crystal & system & functional & remark & dilute-gas permeability at 25 °C (log10 of the value in mol/(m s Pa), median of 5 cells) & dilute-gas permeability at 200 °C (log10 of the value in mol/(m s Pa), median of 5 cells) & dilute-gas permeability at 400 °C (log10 of the value in mol/(m s Pa), median of 5 cells) & dilute-gas permeability at 900 °C (log10 of the value in mol/(m s Pa), median of 5 cells) \\
\hline
non-crystalline SiO$_2$ & one NO molecule & transition-state theory on r²SCAN+rVV10 & not checked against measurements; a learned potential made the glass; the search can miss sites where the gas takes an electron or reacts; uncertain by an order of magnitude or more; a real film may be far more permeable & -24.8 & -21.3 & -19.5 & -17.5 \\